Calculated properties

Within binary-encounter-Bethe (BEB) theory on Hartree-Fock orbitals with an ωB97M-V threshold, gaseous InCl(OH)2 (name: chlorodihydroxoindium) (remark: not checked against measurements) is found to have an electron-impact ionisation rate coefficient for Maxwellian electrons at kT = 2 eV of 1.1e-16 m³/s, an electron-impact ionisation rate coefficient for Maxwellian electrons at kT = 3 eV of 1.2e-15 m³/s, an electron-impact ionisation rate coefficient for Maxwellian electrons at kT = 5 eV of 9.6e-15 m³/s and an electron-impact ionisation rate coefficient for Maxwellian electrons at kT = 10 eV of 5.8e-14 m³/s.
a free-standing (110) film of 7 cation layers cut from zinc blende (F-43m) GaN (clean slab, indexed to a 4.5 × 4.5 × 4.5 Å bulk cell) was studied in PBEsol on r²SCAN+rVV10 geometries (remark: not checked against measurements), where its E$_{surf}$ (mean of both faces) equals 1.94 J/m2, its E$_{rel}$ (ref. bulk WZ, P63mc) equals 507.0 meV per cation, its energy of the crystal that it was cut from relative to the bulk wurtzite (P63mc) phase equals 11.9 meV per cation and its magnitude of the vacuum potential step across the slab equals 0.00 eV.